GGA-PBEsol gives hexagonal Ti₄GaPb (P6̄m2, #187) a lowest optical phonon at the zone centre (negative if imaginary) of 51.85 cm⁻¹.